DFT results

compound & space group & theory & remark & hole mass (harmonic mean over directions) [m_e] \\
\hline
Br$_{2}$ClCu$_{2}$HgI & No. 1 & GFN1-xTB (tight binding) & doubtful & 4.137 \\
BiSb3Se2Te4 & R3m & r2SCAN+D3(BJ) & doubtful: the gap is so narrow that the bands may be inverted & 0.115 \\
ordered Na$_{1.5}$Li$_{0.5}$Se & No. 115 & DFT-r2SCAN & doubtful & 0.855 \\
AlAsGa$_{2}$P$_{2}$ & No. 119 & DFT-r2SCAN & - & 0.249 \\